Calculated properties

When Rh_Ir (next to 1 Au and 6 La) in AuCoIr2La6 (R3) (1/6 substitution) is calculated with GGA-PBEsol, the ΔE_sub is 0.07 eV.
When Al_In (site 4 of 4) in ordered Sc0.2In0.8N (Cm) (1/12 substitution) is calculated with PET-OMat-S+D3(BJ) (machine-learned potential), the ΔE_sub is -2.67 eV.
We ran r²SCAN on W substituting for Hf in HfTiGa2 (P4/mmm) (1 in 8) and found that its ΔE_sub is 1.22 eV.
We ran HSE on Se_Sb in Al3GaN2Sb2 (Cmm2) (1/8 substitution) and found that its ΔE_sub is -1.01 eV.
When Ta_Ti in Pt7Ti (C2/m) (1/4 substitution) is calculated with GGA-PBEsol, the ΔE_sub is 0.57 eV.
We ran r²SCAN on C_N (site 2 of 3) in N4OTi8 (P-4m2) (1/8 substitution) and found that its ΔE_sub is 1.74 eV.
When Rb substituting for Cs in Cs2SbOF5 (I4mm) (1 in 8) is calculated with HSE, the ΔE_sub is 0.13 eV.
When B_Sn in cubic barium metastannate (Pm-3m) (1/8 substitution) is calculated with r2SCAN+rVV10, the ΔE_sub is 2.44 eV.
When Sn_As (5-fold site) in As3La2Pd4Te (C222) (1/9 substitution) is calculated with HSE, the ΔE_sub is 0.39 eV.
When Fe_Cd in CdCN2 (cadmium carbodiimide) (R-3m) (1/13 substitution) is calculated with r2SCAN+rVV10 (remark: doubtful: the run may have ended in a false, metastable or unconverged electronic or spin state), the ΔE_sub is 0.71 eV.
We ran r2SCAN+SOC on Cd substituting for Al (next to 7 Al and 5 W) in W2MoAl8 (C2/m) (1 in 24) (remark: doubtful: it includes the strain energy of another functional's geometry) and found that its ΔE_sub is 1.95 eV.
When S_O (4-fold site) in Ba2CuO6U (I4/m) (1/18 substitution) is calculated with SevenNet-0 (machine-learned potential), the ΔE_sub is 2.47 eV.